Simulation summary

[r2SCAN+rVV10 with HSE06 band edges] tetragonal ordered Mg0.5Zn0.5Se in P-4m2, #115, bismuth-for-selenium substitution, an ordered alloy (remark: such peaks were too low in GaN; this method missed its lab check on levels): emission peak if radiative (hole capture at charge -1) = 1.39 eV
[r2SCAN with HSE06 band edges] cubic ordered Ga0.25Al0.75P in P-43m, #215, manganese-for-gallium substitution, an ordered alloy (remark: such peaks were too low in GaN; this method missed its lab check on levels): emission peak if radiative (electron capture at charge 0) = 1.30 eV